lithium calcium aluminum fluoride [P312] | vdW-DF | total energy with respect to the P-31c-ordered phase: 1.675 meV/atom